an isolated pair of neutral Co and Cu atoms, lowest electronic state found, relative to the separate atoms / scalar-relativistic ωB97M-V (remark: not checked against measurements) / interaction energy at a separation of 2 Å: -0.984 eV
single gas-phase pair of neutral Pd and Te atoms, ΔE = E_pair − ΣE_atom, lowest electronic state identified / scalar-relativistic MP2 (remark: not checked against measurements) / interaction energy at a separation of 1.6 Å: 15.15 eV / interaction energy at a separation of 1.8 Å: 3.644 eV / interaction energy at a separation of 2 Å: -0.904 eV / interaction energy at a separation of 2.2 Å: -2.376 eV
single gas-phase pair of neutral As and Zr atoms, ΔE = E_pair − ΣE_atom, lowest electronic state identified / scalar-relativistic ωB97M-V (remark: not checked against measurements) / interaction energy at a separation of 1.3 Å: 44.95 eV / interaction energy at a separation of 1.4 Å: 29.43 eV / interaction energy at a separation of 1.5 Å: 18.42 eV / interaction energy at a separation of 1.6 Å: 10.82 eV / interaction energy at a separation of 1.8 Å: 2.154 eV / interaction energy at a separation of 2 Å: -1.576 eV
single gas-phase pair of neutral Zr and Sn atoms, ΔE = E_pair − ΣE_atom, lowest electronic state identified / scalar-relativistic ωB97M-V (remark: not checked against measurements) / interaction energy at a separation of 0.3 Å: 11659.3 eV / interaction energy at a separation of 0.35 Å: 8010.3 eV / interaction energy at a separation of 0.4 Å: 5510.4 eV / interaction energy at a separation of 0.45 Å: 3919.8 eV / interaction energy at a separation of 0.5 Å: 2890.8 eV / interaction energy at a separation of 0.6 Å: 1672.6 eV
single gas-phase pair of neutral Zr and Ba atoms, ΔE = E_pair − ΣE_atom, lowest electronic state identified / scalar-relativistic PBE0 (remark: not checked against measurements) / interaction energy at a separation of 2.4 Å: -0.359 eV / interaction energy at a separation of 2.6 Å: -0.959 eV
single gas-phase pair of neutral Mn and Se atoms, ΔE = E_pair − ΣE_atom, lowest electronic state identified / scalar-relativistic PBE0 (remark: not checked against measurements) / interaction energy at a separation of 0.6 Å: 768.8 eV / interaction energy at a separation of 0.7 Å: 461.9 eV / interaction energy at a separation of 0.8 Å: 282.3 eV / interaction energy at a separation of 0.9 Å: 173.0 eV / interaction energy at a separation of 1 Å: 107.2 eV / interaction energy at a separation of 1.1 Å: 67.57 eV
single gas-phase pair of neutral Te and Xe atoms, ΔE = E_pair − ΣE_atom, lowest electronic state identified / scalar-relativistic CCSD(T) (remark: not checked against measurements) / interaction energy at a separation of 2.4 Å: 2.001 eV / interaction energy at a separation of 2.6 Å: 1.150 eV / interaction energy at a separation of 2.8 Å: 0.866 eV / interaction energy at a separation of 3 Å: 0.594 eV / interaction energy at a separation of 3.25 Å: 0.250 eV / interaction energy at a separation of 3.5 Å: 0.091 eV
an isolated pair of neutral P and Zr atoms, lowest electronic state found, relative to the separate atoms / scalar-relativistic MP2 (remark: not checked against measurements) / interaction energy at a separation of 2 Å: -3.581 eV
an isolated pair of neutral N and Ta atoms, lowest electronic state found, relative to the separate atoms / scalar-relativistic ωB97M-V (remark: not checked against measurements) / interaction energy at a separation of 0.5 Å: 762.1 eV / interaction energy at a separation of 0.6 Å: 419.9 eV / interaction energy at a separation of 0.7 Å: 235.6 eV
single gas-phase pair of neutral Si and Tc atoms, ΔE = E_pair − ΣE_atom, lowest electronic state identified / scalar-relativistic CCSD(T) (remark: not checked against measurements) / interaction energy at a separation of 0.5 Å: 1142.3 eV / interaction energy at a separation of 0.6 Å: 648.8 eV / interaction energy at a separation of 0.7 Å: 397.9 eV / interaction energy at a separation of 0.8 Å: 252.6 eV / interaction energy at a separation of 0.9 Å: 160.9 eV / interaction energy at a separation of 1 Å: 101.1 eV
single gas-phase pair of neutral Be and Bi atoms, ΔE = E_pair − ΣE_atom, lowest electronic state identified / scalar-relativistic ωB97M-V (remark: not checked against measurements) / interaction energy at a separation of 0.15 Å: 9531.4 eV / interaction energy at a separation of 0.2 Å: 5326.8 eV / interaction energy at a separation of 0.25 Å: 3323.2 eV / interaction energy at a separation of 0.3 Å: 2206.1 eV / interaction energy at a separation of 0.35 Å: 1513.7 eV / interaction energy at a separation of 0.4 Å: 1070.3 eV
single gas-phase pair of neutral C and Br atoms, ΔE = E_pair − ΣE_atom, lowest electronic state identified / scalar-relativistic Hartree-Fock (remark: not checked against measurements) / interaction energy at a separation of 1.5 Å: 0.386 eV / interaction energy at a separation of 1.6 Å: -0.824 eV